Al5CoRh2W2 (P1) (P1 configuration) was studied in GGA-PBEsol, where its electronic DOS in a window of about ±0.4 eV centered on the Fermi energy equals 0.452 states/eV per atom and its energy relative to the C2/m ordering equals -1.763 meV/atom. Mn8TaZr3 (R3m) (spin-restricted) was studied in GGA-PBEsol, where its electronic DOS in a window of about ±0.4 eV centered on the Fermi energy equals 1.494 states/eV per atom and its total energy relative to the ferromagnetically initialized calculation equals 23.75 meV per Mn atom.